First-principles data

formula	space group	case	theory	remark	result
Ba2CuO2Br	R-3m	-	HSE06	-	calculated Eg^dir 3.885 eV
InGa3AsSb3	Cm, no. 8	at 3 GPa	HISS+SOC	-	average volume per atom 22.0 A^3/atom
Ca2Co2CSi	C2/m, no. 12	-	r²SCAN+rVV10	-	electronic density of states near the Fermi level (within about 0.4 eV) 0.373 states/eV per atom
Cs2SI4	I4/mmm	-	r²SCAN+D4	doubtful	hole eff. mass (directional harmonic avg.) 5.657 m_0